Calculated properties

According to ωB97X-D3(BJ), gaseous FeMe (name: methyliron) has a zero-point energy of 0.933 eV, a lowest harmonic wavenumber of 532 cm-1 and a highest harmonic wavenumber of 3142 cm-1.